We ran DFT-HSE06 on Sc₂Ba₂O₅ in Ima2 and found that its calculated min. direct gap is 4.32 eV, its ρ is 5.05 g/cm³ and its energy relative to competing phases is 23 meV atom⁻¹. We ran DFT-r2SCAN on the Al₂Ga₄O₉(0001) surface in P3̄c1 and found that its ionization potential (IP) is 6.8 eV. We ran DFT-r2SCAN on IrMg₂Lu in Cmcm and found that its volume is 21 Å^3/atom. We ran DFT-HSE06 on AgHg2AlS4 in I-42m and found that its volume is 24 Å^3/atom.